Simulation summary

## ScZn₂ in P6₃/mmc, neutral Zn vacancy (V(Zn)) (12-fold site), 36-atom cell, Zn-rich
DFT (r2SCAN) results
formation energy: 1.66 eV

## CoNiCu₆(112̄0) surface in P3m1, 3.7 Å film
DFT-PBEsol results
magnetic moment: 0.28 μB/atom

## PtCd₂Ag₂ in Cm
DFT-PBEsol results
volume: 17.2 Å³/atom

## SrAu₃Si₂ in C2/m
DFT (r2SCAN) results
computed band gap: 0.00 eV

## Ni5GaBi in P4/mmm, Ge substituting for Bi, 1 in 4
DFT-PBEsol results
density of states within about 0.4 eV of the Fermi level: 0.777 states/eV per atom

## SrRh₂Ga₂(100) surface in P4/nmm, 4.3 Å film
hybrid DFT (HSE06) results
work function: 3.11 eV

## K₃WS₄(001) surface in I4̄3m, 7.6 Å film
r2SCAN+SOC results
remark: doubtful: it includes the strain energy of another functional's geometry
surface energy: 0.26 J/m2

## Sb₂S₃ in P2₁/m, isolated sheet, 3 layers
HSE06+D3(BJ) results
ionization potential: 5.41 eV

## Au₂In₂SnBi in Cm
DFT (r2SCAN) results
bulk modulus: 54 GPa

## Sr2Rh4ZnGa3 in C222, Sn substituting for Ga (4-fold site), 1 in 9
DFT-PBEsol results
substitution energy: 0.02 eV

## Ta₃In(110) surface in P4/mmm, 12.1 Å film
SG4 results
work function: 4.72 eV

## TiMn₂S₆ in P3̄m1, neutral S vacancy (V(S)) (site 2 of 3), 36-atom cell
DFT (r2SCAN) results
computed gap between filled and empty levels: 0.000 eV

## V₄Co₅Sb₅ in I4̄, neutral Co vacancy (Vac(Co)) (7-fold site), 28-atom cell
r2SCAN+rVV10 results
net spin moment of the cell: 1 μB
largest spin moment on one atom: 1.065 μB

## Ba₂MgAg₃Zn₄ in P4̄m2, neutral antisite Ag on the Zn sublattice (Ag(Zn)) (site 2 of 3), 30-atom cell
DFT (r2SCAN) results
remark: doubtful: the cells may differ in a second way, such as a distortion that only some of them made, so their differences needn't come from the stated change
largest shift of a host atom: 0.313 Å

## Mg₅Rh₆Sn in Cmmm
rMS-RPBEl results
remark: doubtful: it includes the strain energy of another functional's geometry
formation energy: -0.53 eV/atom

## Ba₂SnP₂ in P2₁/c
hybrid DFT (HSE06) results
computed band gap: 0.82 eV

## Ga5AlP4As2 in Cm, (010) surface, 11.7 Å film
hybrid DFT (HSE06) results
mean distance to the nearest neighbour: 2.362 Å
distance between the film's outermost nuclei: 10.41 Å
shortest distance between two atoms: 2.324 Å

## SmCo₂Ge₂(101) surface in I4/mmm, 3.7 Å film
PBEsol+SOC results
magnetic moment: 1.34 μB/atom

## Pt₂Ga₂Al in P3̄m1
PET-OMAD-S (machine-learned potential) results
shear modulus (Hill average): 51.01 GPa
Young's modulus (Hill average): 136.7 GPa
elastic constant C11: 203.8 GPa
elastic constant C12: 99.96 GPa
elastic constant C13: 106.5 GPa
elastic constant C33: 256.8 GPa

## V₃C₂ in R3̄c, neutral H interstitial (Hᵢ), 40-atom cell
DFT (LDA) results
density of states within about 0.4 eV of the Fermi level: 0.572 states/eV per atom

## Ti2WB2, (100) film, about 9 Å thick (on the ordered crystal's own axes), with Hf for the outermost Ti
DFT-PBEsol results
mean distance to the nearest neighbour: 2.097 Å
height between the outermost atoms: 8.230 Å
distance from a replaced site to the nearest atom of the rest of the film: 2.358 Å

## anti-ThCr2Si2-type La₂BiO₂
DFT-PBEsol results
density of states within about 0.4 eV of the Fermi level: 0.161 states/eV per atom

## TiTa5 in P21/m, Hf substituting for Ti, 1 in 4
hybrid DFT (HSE06) results
substitution energy: 0.25 eV

## ScBr₂I in C2/m, Y replacing Sc (Y(Sc)), 1 in 8
HISS results
computed widest gap near the Fermi level: 4.147 eV
computed gap between filled and empty levels: 4.147 eV